[RPBE] interstitial fluorine impurity in an asymmetric Σ75 coincidence boundary of fcc copper, (3 4̄ 0)/(2 1̄1 10), 52.2°, site ranked 3 of 62 from the most stable by a learned potential, 1.04 solute atoms per nm² (remark: not checked against measurements; may depend on the cell's size): segregation energy, E_seg = E(segregated) − E(most stable site in bulk Cu) = -0.95 eV